Computed values

Compound	Case	Method	Remark	Surface stress along the cell's 5.11 Å edge (positive if tensile) [N/m]	Surface stress perpendicular to the cell's 5.11 Å edge (positive if tensile) [N/m]	Magnitude of the shear surface stress along the cell's 5.11 Å edge [N/m]
freestanding (010)-oriented monoclinic Hf0.5Zr0.5O2 (P21/c) thin film with a thickness of 7 cation layers	Hf planes alternating with Zr planes, no capping or adsorbates	r²SCAN+rVV10	not checked against measurements	1.01	4.79	0.40